According to transition-state theory on HSE06-D3(BJ)//r2SCAN+rVV10 with a CCSD(T) cluster correction, the etch step (*O)2SiF2 + PF3(g) → (*O)SiF3 + *OPF2 (PF3 breaking the Si-O back bond; once the site has reacted with 1 HF) on a-SiO$_{2}$ (4.1 OH/nm²) (at the Si that starts bonded to F at 1.57, F at 1.58, O at 1.60 and O at 1.61 Å, whose 1.61 Å bond breaks, 1.45 nm² cell) (remark: r2SCAN+rVV10 missed its lab check on barriers; one patch of a glass that a learned potential made; one site of one small amorphous model; the surface is metastable, as it has a lower form) has a log10 of the forward rate per vacant site (s⁻¹) from the gas at a reactant partial pressure of 1 Torr and 25 °C of -29.5, a log10 of the forward rate per vacant site (s⁻¹) from the gas at a reactant partial pressure of 1 Torr and 250 °C of -16.5, a log10 of the forward rate per vacant site (s⁻¹) from the gas at a reactant partial pressure of 1 Torr and 600 °C of -9.4, a common logarithm of the rate coefficient in s⁻¹ for crossing the barrier from the adsorbed state at 25 °C of -27.4, a common logarithm of the rate coefficient in s⁻¹ for crossing the barrier from the adsorbed state at 250 °C of -10.8 and a common logarithm of the rate coefficient in s⁻¹ for crossing the barrier from the adsorbed state at 600 °C of -2.0.
According to r2SCAN, a Zn atom (bonded to 4 O; 3.75 Å from the defect) at interstitial H (charge -1; as H on metal; nearest metals In at 1.9 Å, In at 1.9 Å, Zn at 2.9 Å, Ga at 3.1 Å and Zn at 3.7 Å) in a-InGaZnO$_{4}$ model prepared by cooling at 270 K/ps (remark: not checked against measurements; a learned potential made the glass; usually not the lowest form at this charge; without the cell's charged background, about 0.2 eV higher per unit of positive charge; with the core hole its sign may differ) has a Zn 1s binding energy shift without final-state effects, relative to the Zn average in the defect-free film of -0.12 eV and an initial-state Zn 1s core-level binding energy shift relative to the same atom in the defect-free structure of 0.07 eV.
At the r2SCAN+rVV10//rev-vdW-DF2 level, CH$_{3}$CHNHCH$_{3}$ on the (10$\bar{1}$5) surface of ruthenium (remark: the same calculation in rev-vdW-DF2 missed its lab check) shows a formation energy taking CH$_{4}$(g), NH$_{3}$(g) and H$_{2}$(g) as reference states of 1.02 eV.
According to DD-r2SCAN, the point defect Mn$_{i}$ in c-Si (in its lowest form at each charge) has a relaxation volume in charge state 0 of 2.8 Å³, a biaxial strain coefficient of the formation energy, (001) plane, tensile strain positive, charge state q = 0 of -22 meV/%, a lowest slope of formation energy vs. tensile strain among defect orientations, uniaxial stress along [110], charge 0 of -18 meV/% and a dE_f/dε for uniaxial stress ∥ [110] (ε > 0 in tension, q = 0, max. over orientations) of -3 meV/%.
According to ωB97M-V//ωB97X-D3(BJ), the gas-phase DEA pathway of Rh(C$_{2}$H$_{4}$)$_{2}$ with Rh(C$_{2}$H$_{4}$)⁻ as the ionic fragment and C$_{2}$H$_{4}$ as the neutral fragment (remark: not checked against measurements; spin-contaminated) has a thermodynamic threshold (T = 0 K) of 1.08 eV.
At the PBEsol (partly with r2SCAN force constants) + T-matrix and Boltzmann transport level, Sb on Si's site in 3C-SiC [F-43m] (charge +1, no free-carrier scattering) (remark: the same calculation in r2SCAN missed its lab check on dopants that give free carriers; the defect's scattering is probably a little low; may not be converged in the phonon mesh; from a small supercell, whose images affect the defect strongly) shows a k$_{L}$ (300 K, defect conc. 1e17 cm⁻³) of 478 W/(m K), a phonon thermal conductivity at 300 K and a defect density of 1 × 10¹⁸ cm⁻³ of 448 W/(m K), a 300 K lattice thermal conductivity at a defect density of 1E19 cm-3 of 352 W/(m K) and a k$_{ph}$ (300 K, defect conc. 1e20 cm⁻³) of 192 W/(m K).
According to PW6B95-D3(BJ)//ωB97X-D3(BJ), the reactant complex of the gas-phase insertion NbI5 + SiH2 → Nb(SiH2I)I4 (singlet) (remark: not checked against measurements) has a ΔH(298 K) relative to separated reactants of -150.5 kJ/mol.
At the transition-state theory on HSE06-D3(BJ)//r2SCAN+rVV10 level, MoO2Cl2 adsorbed on a full inhibitor layer of ethanol (bound by EtOH + OH* → C2H5O* + H2O; 4.5 per nm²), less one molecule per cell, on hydroxylated m-ZrO$_{2}$($\bar{1}$11), bridging OH coverage 4.5 nm⁻² (1.33 nm² cell, gas at 10 Pa) (remark: not checked against measurements; with estimated vibrations) shows a log10 of the equilibrium fractional coverage by the intact molecule at 400 °C, ignoring reactions of 0.0.